First-principles data

Crystal, Space group, Case, Method, Remark, Result
BaSc2S3 (barium scandium sulfide), "P-3m1, #164", -, SevenNet-0 (machine-learned potential), -, elastic constant C44 38.68 GPa; Poisson's ratio (Hill average) 0.303; longitudinal speed of sound in a polycrystal 5.143 km/s; transverse speed of sound in a polycrystal 2.736 km/s; elastic Debye temperature 324.0 K
MoZnInF6 (molybdenum zinc indium fluoride), "P312, #149", "Cu_i^{0}, 27-site supercell", DD-RSH-CAM, doubtful, calculated widest gap near the Fermi level 2.758 eV
In4GaP4Sb(100) surface, "Imm2, #44", d_slab = 4.2 Å, HSE12s+SOC, doubtful: it includes the strain energy of another functional's geometry, surface energy 0.5 J/m2
UO2Br, -, atomically thin sheet, HSE06 hybrid DFT, -, ionization energy 7.8 eV
GaAl4PAs4, Imm2, "(100) surface, 8.0 Å film", r2SCAN meta-GGA, -, surface energy 0.9 J/m2
Ga3AlP2As2, "Pm, #6", -, HSE06 hybrid DFT, -, lattice constant a 6.461 Å; lattice constant b 3.925 Å; lattice constant c 6.799 Å; density 4.314 g/cm³; mean distance to the nearest neighbour 2.387 Å; mean distance from As to its 4 nearest neighbours 2.441 Å
Co-Sn compound Co3Sn7, "Im-3m, #229", "V_Sn^{0} (7-fold site), 40-site supercell", AM05, -, density of states within about 0.4 eV of the Fermi level 0.477 states/eV per atom
Ta2MoS5Se, "Cm, #8", "atomically thin sheet, 2-layer slab", r²SCAN+D3(BJ), -, mean distance to the nearest neighbour 2.443 Å; height between the outermost atoms 9.411 Å; mean spacing of the layers 6.149 Å
Ga2S2Te, -, "Bi_Te in a sheet, substituted fraction x = 1/12", PET-OMat-S (machine-learned potential), -, substitution energy 0.1 eV
Ag2CdP2S6, -, "P_S^{0} in a sheet, 33-site supercell", HISS, doubtful, ionization energy 6.6 eV
Cu3PSe4, "I-42m, #121", "Mo_P, substituted fraction x = 1/5", DFT (PBEsol), -, substitution energy 0.0 eV
BiGaO3, Cm, -, r2SCAN meta-GGA, -, volume 13 Å³/atom
Rh-In compound Rh3In, "Pmmn, #59", "(100) surface plane, d_slab = 9.0 Å", PET-MAD-S 1.6 (machine-learned potential), -, surface energy 1.6 J/m2
Sr-Ca-Mg compound Sr2CaMg3, "P4/mmm, #123", "(110) surface plane, d_slab = 11.5 Å", HSEsol, -, calculated band gap 0.0 eV
Ti3Ta3V2C4, P3m1, "Hf substituting for Ta (site 2 of 3), 1 in 12", r²SCAN+rVV10, doubtful, net spin moment of the cell 14.8 μB
Ba3Ti2MnO9, P-3m1, -, PBEsol+DMFT, -, largest lasting moment of a d shell in the paramagnet 2.965 μB; largest instantaneous moment of a d shell 3.173 μB